{"formula": "Ge(100)-p(2×2) (clean, buckled dimers)", "case": "surface Ge atom (bonded to 3 Ge, and to B of the adsorbate; 0.3 Å below the adsorbate-free surface's top heavy atom) beside reacted B2H6 (rearranged), adsorbed at an areal density of 0.78/nm²", "xc": "r2SCAN+rVV10", "remark": "other products may be lower", "minimum bond distance r_min(Ge–Ge) [Å]": 2.45, "maximum bond distance r_max(Ge–Ge) [Å]": 2.48, "Ge–B(ads) bond length [Å]": 2.08}